DFT results

- hexagonal niobium diboride (No. 191), Sb diffusion via vacancies, Nb-site substitutional–vacancy pair, vacancy also on the Nb site: DFT-r2SCAN net Bader charge of the Sb atom in the transition state 0.77 e, m_Sb at the TS 0 μB, relaxation volume at the saddle point 9.2 Å3, shortest Sb-B interatomic distance at the saddle point 2.29 angstrom, shortest Sb-Nb interatomic distance at the saddle point 2.54 angstrom
- tetragonal Ta₄N₃ (No. 139), interstitial Sb diffusion, vacancy-ordered rock-salt structure: DFT-r2SCAN net Bader charge of the Sb atom in the transition state -0.48 e, m_Sb at the TS 0 μB, relaxation volume at the saddle point 27.6 Å3, shortest Sb-Ta interatomic distance at the saddle point 2.44 angstrom, shortest Sb-N interatomic distance at the saddle point 2.51 angstrom
- cubic nickel monoaluminide (No. 221), Sb at the Al position: DFT-r2SCAN q_Bader(Sb) -0.20 e, atomic magnetic moment of antimony 0 μB, shortest Sb-Ni interatomic distance 2.54 angstrom, shortest Sb-Al interatomic distance 2.93 angstrom
- TaC (Fm-3m), Sb on Ta's site: DFT-r2SCAN q_Bader(Sb) 1.81 e, atomic magnetic moment of antimony 0 μB, Ω_rel 5.5 Å3, shortest Sb-C interatomic distance 2.24 angstrom